Computed values

## V_C near the interface of SiO2 on the polar faces of 4H-SiC, model 3, in 4H-SiC, 3.8 Å from Si-face SiO2/4H-SiC(0001) interface 1, site coordinated by 4 Si
DFT-HSE06 results
remark: one site in one model; this method missed its lab check
Fermi-contact term A_iso for Si-29, atom of highest spin density, q = +1: -168.4 MHz